reaction [GaCl₂(H₂O)₄]⁺ ⇌ [GaCl₂(OH)(H₂O)₂] + H₂O + H⁺ in aqueous solution; r2SCAN-D4/SMD//B3LYP-D4 with 12 explicit outer waters (remark: the same calculation in ωB97M-V/SMD missed its lab check; the method's mean absolute error on like measurements is 2.6 log units); pKa at 25 °C 0.6
bare Ru(0001), (diisopropylamino)silane adsorbed on a full inhibitor layer of butanethiol (bound by BuSH → C4H9S* + ½ H2; 5.7 per nm²), less one molecule per cell,, 1.57 nm² cell, gas at 10 Pa; transition-state theory on r2SCAN+rVV10 (remark: not checked against measurements; with estimated vibrations); log10 of the equilibrium fractional coverage by the intact molecule, ignoring reactions (250 °C) -9.3
gaseous CHCl3, name: trichloromethane; ωB97X-D3(BJ); Hirshfeld charge on the C atom 0.01 e; Hirshfeld charge on the H atom 0.07 e; Hirshfeld charge on each Cl atom -0.03 e
HfCp(NMe2)3 adsorbed on hydroxylated rutile SnO2(110), with 4.7 terminal OH and 4.7 bridging OH per nm², associative (non-dissociative) adsorption at 0.78 nm⁻²; r2SCAN+rVV10 (remark: the gap nearly closes, so it's sensitive to the cell and method; at best metastable, as a reacted form is lower in r2SCAN+rVV10); shortest hydrogen bond (O-H···N, from the surface's H to the acceptor) 2.02 Å; largest change in Hf-C bond length on adsorption -0.048 Å; largest change in Hf-N bond length on adsorption 0.032 Å; largest change in C-N bond length on adsorption 0.014 Å
Rh(CH₂CHCH₂)(CO)₂/purge/SiH₃Cl/purge sequence for thermal RhSi ALD on MnP-structured RhSi(011) with Si termination (cell axes b < a < c), doses: 10 Pa for 2 s then 100 Pa for 10 s, with 5 s purges; a mean-field microkinetic model on optB88-vdW//rev-vdW-DF2 (worse than guessing on published processes) (remark: this model missed its lab check; growth from the precursor alone may be false; the model has no sink for the precursor's carbon, so any that stays limits growth; some by-products' volatility is assumed; self-limited growth); net Rh growth per cycle (200 °C) 2.9 atoms/nm²; net Si growth per cycle (200 °C) 3.9 atoms/nm²; net Rh growth per cycle (300 °C) 13 atoms/nm²; net Si growth per cycle (300 °C) 17 atoms/nm²
aluminum (Fm3̄m), randomly placed interstitial O atoms, 12.0 defects per 100 lattice sites, static lattice, directionally averaged; r2SCAN + Kubo-Greenwood on PBEsol geometries (remark: not checked against measurements); residual resistivity 36.1 μΩ cm; residual resistivity per defect concentration 3.0 μΩ cm per % of sites
Si-doped monoclinic ZrO₂ (P21/c) with 6.25% of cation sites substituted, coherent with the (111) plane of the polar phase at +1% biaxial strain, in its own most stable orientation, one SQS supercell (Zr₃₀Si₂O₆₄); HSE06 on r2SCAN+rVV10 geometries (remark: not checked against measurements; the monoclinic phase is strongly distorted); calculated band gap (counting any defect levels) 5.7 eV
atomic C adsorbed on Si-terminated C54-TiSi2(111); rev-vdW-DF2 (remark: the surface itself rearranges); net Bader charge on the adsorbate -2.50 e; work function change on adsorption (one adsorbate per 1.36 nm²) 0.02 eV; highest harmonic wavenumber of the adsorbate 726 cm-1
SiIOC(CH₃)(CHC(CH₃)(O))(a) fragmentation to acac(a) + SiI(a) on (111)-oriented NiSi₂ with a terminating layer of Si, acac: acetylacetonate; rev-vdW-DF2; O-Si distance in the transition state (breaking bond) 2.25 Å; magnitude of the transition state's imaginary frequency (rigid slab) 129 cm-1; net Bader charge on the adsorbate in the transition state -1.13 e; zero-point correction to the forward barrier -0.06 eV
amorphous sp²-bonded BN, one N2 molecule, at one cell's lowest site, centred 3.23 Å from the nearest atom of the undisturbed glass, closest contact N to B 3.07 Å; r2SCAN+rVV10 (remark: not checked against measurements; the glass is a bond-switching model; for the intact gas, which may also react with the glass); solution energy (from the free gas, negative if bound) -0.40 eV; zero-point correction to the solution energy 0.02 eV
Sb_6/CH₃–Si(111) (one CH₃ on each top-layer Si atom), lowest-energy isomer identified, without surface reaction; rev-vdW-DF2 (remark: the same calculation in r2SCAN+rVV10 missed its lab check); binding energy per atom against isolated adatoms (positive if bound) 2.32 eV; energy to detach one atom as an isolated adatom 2.85 eV; binding energy per atom against free atoms (positive if bound) 2.47 eV; energy to split into adsorbed clusters of 4 and 2 atoms 1.20 eV; energy to split into adsorbed clusters of 3 and 3 atoms 2.76 eV
SiH₄ precursor or reactant on an unpassivated monoclinic HfO₂(1̄11) surface, associative (non-dissociative) adsorption at 0.76 nm⁻²; ωB97M-V//r2SCAN+rVV10 (remark: not checked against measurements; at best metastable, as a reacted form is lower in r2SCAN+rVV10); adsorption energy (negative if bound) -0.79 eV